{"formula": "BaIr₂PdGa₄", "sg": "R3̄m", "case": "(112̄0) face, film thickness 8.5 Å", "xc": "HSE06", "work function Φ [eV]": 3.87}
{"formula": "NbP4", "sg": "C2/c", "xc": "PET-OMAD-S (machine-learned potential)", "polycrystalline shear modulus in the Voigt-Reuss-Hill approximation [GPa]": 80.14, "polycrystalline Young's modulus (Hill) [GPa]": 197.8, "maximum zone-centre phonon frequency ω_max of the modelled cell [cm-1]": 484.8, "Poisson's ratio (Voigt–Reuss–Hill average)": 0.234, "isotropic aggregate VP [km s⁻¹]": 7.389, "transverse sound velocity vt of the polycrystalline aggregate [km s⁻¹]": 4.353}
{"formula": "La₄GePTe₂", "sg": "P2/m", "case": "substitutional bromine impurity at the phosphorus site (BrP), on 1 of 4 sublattice sites", "xc": "PBEsol", "DOS near EF (about ±0.4 eV) [states/eV per atom]": 0.393}
{"formula": "MnB₄", "sg": "Pnnm", "case": "(010) face, film thickness 16.0 Å", "xc": "mBEEF", "remark": "doubtful", "work function Φ [eV]": 5.89}
{"formula": "TiMo₇", "sg": "R3̄m", "case": "neutral antisite titanium on the molybdenum sublattice (TiMo) (site 2 of 3), Ti-rich limit, 32-atom supercell", "xc": "HSE06", "remark": "doubtful: it includes the strain energy of another functional's geometry", "defect formation energy [eV]": -0.33}
{"formula": "IrRh8", "sg": "I4/mmm", "case": "(001) surface, 5.7 Å film", "xc": "r²SCAN", "DOS near EF (about ±0.2 eV) [states/eV per atom]": 1.415}
{"formula": "Mg₆Hg₄SeSTe₈", "sg": "Pm", "xc": "PBEsol", "hole eff. mass (directional harmonic avg.) [m_e]": 0.145, "polycrystalline shear modulus in the Voigt-Reuss-Hill approximation [GPa]": 12.90, "polycrystalline Young's modulus (Hill) [GPa]": 34.91, "maximum zone-centre phonon frequency ω_max of the modelled cell [cm-1]": 276.3, "alloy formation enthalpy from the R3m parent compounds Mg₃Hg₂STe₄ and Mg₃Hg₂SeTe₄ [meV/atom]": -0.919, "Poisson's ratio (Voigt–Reuss–Hill average)": 0.353}
{"formula": "Ni₂CuAgIn₂", "sg": "Amm2", "xc": "r²SCAN", "DOS near EF (about ±0.4 eV) [states/eV per atom]": 0.420}
{"formula": "BaCuBiTe3", "sg": "P-1", "xc": "HSE06", "calculated width of the largest electronic gap close to EF [eV]": 1.180, "calculated E_gap (HOMO-LUMO) [eV]": 1.180}
{"formula": "Zn₄Hg₄SeSTe₆", "sg": "Cm", "xc": "PBEsol", "E_f [eV per atom]": -0.26}
{"formula": "Y₂Co₃Ge", "sg": "R3̄m", "case": "substitutional scandium impurity at the yttrium site (ScY), on 1 of 8 sublattice sites", "xc": "HSE06", "energy of substitution [eV]": -0.37}
{"formula": "Ti₅Al₂C₂N", "sg": "R3̄m", "case": "substitutional niobium impurity at the titanium site (NbTi) (next to 3 C), on 1 of 20 sublattice sites", "xc": "HSE06", "DOS near EF (about ±0.4 eV) [states/eV per atom]": 0.287}